First-principles data

When Zr2VFe3 in R-3m is calculated with PBEsol+SOC (remark: doubtful), the DOS near E_F (about ±0.2 eV) is 1.080 states/eV per atom and the maximum absolute local orbital moment is 0.049 μB.

When VSi2 in Cmcm (at the lattice parameters of TiSi2) is calculated with DFT-PBEsol, the DOS near E_F (about ±0.2 eV) is 0.612 states/eV per atom.